First-principles data

amorphous InGaZnO4 of low density (5.24 g/cm³), In atom (neighbours O at 2.10, 2.14, 2.16, 2.18 and 2.18 Å; nearest metal Ga at 3.36 Å; 3.1 Å from the defect) at interstitial H (charge 0; as H on metal; nearest metals In at 2.3 Å, Ga at 3.1 Å, In at 3.1 Å, Zn at 3.2 Å and In at 3.2 Å) / LAK on r2SCAN geometries (remark: a learned potential made the glass; the isotropic part lacks core polarization; this form is never the stable one in HSE06) / ¹¹⁵In Fermi contact hyperfine coupling -51.6 MHz / smallest-magnitude principal value of the ¹¹⁵In hyperfine tensor -50.1 MHz / ¹¹⁵In hyperfine interaction along the principal axis of second-strongest coupling -52.1 MHz / ¹¹⁵In hyperfine interaction along the principal axis of strongest coupling -52.6 MHz